Sr₂SeH₂ (I4/mmm), +6.75% shear strain between [110] and [001] | r²SCAN+D3(BJ) | computed electronic band gap: 2.69 eV